Calculated properties

formula & case & theory & remark & energy to desorb the etch product [eV] \\
\hline
surface-fluorinated bixbyite In$_2$O$_3$(111) (F coverage: 3.4 atoms/nm²) & reaction In(tfac)3* → In vacancy + In(tfac)3(g) (tfac = trifluoroacetylacetonate) at a top In atom (originally bonded to 3 O and 3 F), 1.78 nm^2 surface supercell & RPBE//r²SCAN+rVV10 & not checked against measurements; a state may be metastable & -1.22 \\
amorphous ZrF4 & reaction Zr(OCH3)3* + F* → Zr vacancy + ZrF(OCH3)3(g) at a top Zr atom (originally bonded to 6 F), 1.39 nm² cell & ωB97M-V//r²SCAN+rVV10 & not checked against measurements; a state may be metastable; one site of one small amorphous model & 3.73 \\
GaF3(01-12) at its fivefold site & reaction Ga(Me2amd)3* → Ga vacancy + Ga(Me2amd)3(g) (Me2amd = N,N'-dimethylacetamidinate) at a top Ga atom (originally bonded to 5 F), 2.01 nm² cell & ωB97M-V//r²SCAN+rVV10 & not checked against measurements; a state may be metastable & 4.63 \\
LiF(100) & reaction Li(NH2)* → Li vacancy + Li(NH2)(g) at a top Li atom (originally bonded to 5 F), 1.18 nm^2 surface supercell & r²SCAN+rVV10 & not checked against measurements & 3.51 \\
MnCl$_2$(10-14) & reaction Mn(OH)2* → Mn vacancy + Mn(OH)2(g) at a top Mn atom (originally bonded to 5 Cl), 1.58 nm^2 surface supercell & HSE06-D3(BJ)//r²SCAN+rVV10 & not checked against measurements & 3.86 \\
MgF$_2$(110) & reaction Mg(THF)* + 2 F* → Mg vacancy + MgF2(THF)(g) at a top Mg atom (originally bonded to 5 F), 1.58 nm^2 surface supercell & r²SCAN+rVV10 & not checked against measurements & 6.31 \\
SnF$_4$(001) & reaction Sn(NH3)2* + 4 F* → Sn vacancy + SnF4(NH3)2(g) at a top Sn atom (originally bonded to 6 F), 1.65 nm^2 surface supercell & ωB97M-V//r²SCAN+rVV10 & not checked against measurements & 4.30 \\
fluorinated α-Al$_2$O$_3$ (0001) surface with an F coverage of 10.2 nm⁻² & reaction Al(PEt3)* + 3 F* → Al vacancy + AlF3(PEt3)(g) at a top Al atom (originally bonded to 3 F and 3 O), restructured surface, 1.37 nm² supercell & r²SCAN+rVV10 & not checked against measurements; the surface has many rebuilt forms, and lower ones may exist & 5.34 \\
clean CoO(100) & reaction CoCl2(PMe3)2* + 2 H* (on O) → Co vacancy holding 2 H + CoCl2(PMe3)2(g) at a top Co atom (originally bonded to 5 O), 1.42 nm^2 surface supercell & rev-vdW-DF2//r²SCAN+rVV10 & not checked against measurements; a structure isn't fully relaxed; another spin state is close in energy; its electronic state is in doubt & 2.35 \\
CuCl(110) & reaction Cu(Me2amd)* → Cu vacancy + Cu(Me2amd)(g) (Me2amd = N,N'-dimethylacetamidinate) at a top Cu atom (originally bonded to 3 Cl), 1.60 nm^2 surface supercell & HSE06-D3(BJ)//r²SCAN+rVV10 & not checked against measurements; the whole slab distorted, so it may not be the real surface & 3.66 \\
F-covered monoclinic ZrO$_2$(-111), 18.0 F atoms/nm² & reaction Zr(CH3COO)* + 3 F* → Zr vacancy + ZrF3(CH3COO)(g) at a top Zr atom (originally bonded to 6 F; already out on the surface, 6.4 Å from its lattice site), restructured surface, 1.33 nm² supercell & rev-vdW-DF2//r²SCAN+rVV10 & not checked against measurements; the surface has many rebuilt forms, and lower ones may exist; the surface is metastable, as it has a lower form & 2.56 \\
α-AlF$_3$(01-12) at its sixfold-coordinated site & reaction Al(Me2amd)* + 2 F* → Al vacancy + AlF2(Me2amd)(g) (Me2amd = N,N'-dimethylacetamidinate) at a top Al atom (originally bonded to 6 F), 1.92 nm^2 surface supercell & ωB97M-V//r²SCAN+rVV10 & not checked against measurements & 6.13 \\
5-fold site on the FeF$_3$(01-12) surface & reaction Fe* + 3 F* → Fe vacancy + FeF3(g) at a top Fe atom (originally bonded to 5 F), 1.33 nm^2 surface supercell & r²SCAN+rVV10 & not checked against measurements & 4.95 \\
ScF3(100) at its sixfold site & reaction Sc(NMe2)* + 2 F* → Sc vacancy + ScF2(NMe2)(g) at a top Sc atom (originally bonded to 6 F), 1.62 nm² cell & rev-vdW-DF2//r²SCAN+rVV10 & not checked against measurements; includes a rearrangement of the surface; the vacancy's form may be peculiar to r2SCAN+rVV10 & 4.35 \\
(10-14) surface of CoCl$_2$ with one extra CoCl$_2$ unit & reaction Co(OCH3)* + Cl* → CoCl(OCH3)(g) at the added Co atom (originally bonded to 4 Cl), 1.49 nm^2 surface supercell & RPBE//r²SCAN+rVV10 & not checked against measurements; its electronic state is in doubt & 0.35 \\
clean β-Ga$_2$O$_3$(010) & reaction GaCl3(PEt3)2* + 3 H* (on O) → Ga vacancy holding 3 H + GaCl3(PEt3)2(g) at a top Ga atom (originally bonded to 3 O), 1.37 nm^2 surface supercell & ωB97M-V//r²SCAN+rVV10 & not checked against measurements; a state may be metastable; crowded by its periodic images; the surface is metastable, as it has a lower form & 3.16 \\
(010) surface of YF$_3$ with one extra YF$_3$ unit & reaction Y(acac)2* + F* → YF(acac)2(g) at the added Y atom (originally bonded to 6 F), 1.66 nm^2 surface supercell & ωB97M-V//r²SCAN+rVV10 & not checked against measurements & 2.72 \\
ZnF2(101) & reaction Zn* + 2 F* → Zn vacancy + ZnF2(g) at a top Zn atom (originally bonded to 5 F), 1.32 nm² cell & rev-vdW-DF2//r²SCAN+rVV10 & not checked against measurements & 2.99 \\
LaCl$_3$(10-10) & reaction La(SCH3)2* + Cl* → La vacancy + LaCl(SCH3)2(g) at a top La atom (originally bonded to 8 Cl), 1.96 nm^2 surface supercell & ωB97M-V//r²SCAN+rVV10 & not checked against measurements & 6.30 \\
δ-ZnCl2(100) & reaction Zn(py)2* + 2 Cl* → Zn vacancy + ZnCl2(py)2(g) (py = pyridine) at a top Zn atom (originally bonded to 4 Cl), 1.82 nm² cell & r²SCAN+rVV10 & not checked against measurements & 2.16 \\
NiF$_2$(110) & reaction Ni(HCOO)2* → Ni vacancy + Ni(HCOO)2(g) at a top Ni atom (originally bonded to 5 F), 1.20 nm^2 surface supercell & ωB97M-V//r²SCAN+rVV10 & not checked against measurements; another spin state is close in energy & 6.00 \\
(110) facet of α-PdCl$_2$ & reaction Pd(hfac)2* → Pd vacancy + Pd(hfac)2(g) at a top Pd atom (originally bonded to 4 Cl), 1.55 nm^2 surface supercell & r²SCAN+rVV10 & not checked against measurements; a state may be metastable & 1.85 \\
5-fold site on the CrF$_3$(01-12) surface & reaction Cr* + 3 F* → Cr vacancy + CrF3(g) at a top Cr atom (originally bonded to 5 F), 1.27 nm^2 surface supercell & r²SCAN+rVV10 & not checked against measurements; includes a rearrangement of the surface & 6.18 \\
SrF$_2$(111) & reaction Sr(CH3COO)* + F* → Sr vacancy + SrF(CH3COO)(g) at a top Sr atom (originally bonded to 7 F), 1.29 nm^2 surface supercell & RPBE//r²SCAN+rVV10 & not checked against measurements & 4.31 \\
AgCl(100) & reaction Ag(THF)* + Cl* → Ag vacancy + AgCl(THF)(g) at a top Ag atom (originally bonded to 4 Cl), 1.81 nm² cell & HSE06-D3(BJ)//r²SCAN+rVV10 & not checked against measurements; the whole slab distorted, so it may not be the real surface & 2.58 \\
amorphous-state HfOF$_2$ & reaction Hf(PMe3)* + 4 F* → Hf vacancy + HfF4(PMe3)(g) at a top Hf atom (originally bonded to 6 F), 1.39 nm^2 surface supercell & rev-vdW-DF2//r²SCAN+rVV10 & not checked against measurements; one site of one small amorphous model & 2.52 \\
β-ZrF$_4$(100) bearing one additional ZrF$_4$ unit & reaction Zr(OCH3)2* + 2 F* → ZrF2(OCH3)2(g) at the added Zr atom (originally bonded to 6 F), 1.54 nm^2 surface supercell & HSE06-D3(BJ)//r²SCAN+rVV10 & not checked against measurements & 2.27 \\
MgCl$_2$(10-14) & reaction Mg(dmpe)* + 2 Cl* → Mg vacancy + MgCl2(dmpe)(g) (dmpe = 1,2-bis(dimethylphosphino)ethane) at a top Mg atom (originally bonded to 5 Cl), 1.56 nm^2 surface supercell & ωB97M-V//r²SCAN+rVV10 & not checked against measurements & 3.54 \\
(100) surface of HfF$_4$ with one extra HfF$_4$ unit & reaction Hf(CO)* + 4 F* → HfF4(CO)(g) at the added Hf atom (originally bonded to 6 F), 1.52 nm^2 surface supercell & HSE06-D3(BJ)//r²SCAN+rVV10 & not checked against measurements & 1.90 \\
CaF$_2$(111) & reaction Ca(HCOO)* + F* → Ca vacancy + CaF(HCOO)(g) at a top Ca atom (originally bonded to 7 F), 1.52 nm^2 surface supercell & RPBE//r²SCAN+rVV10 & not checked against measurements & 4.02 \\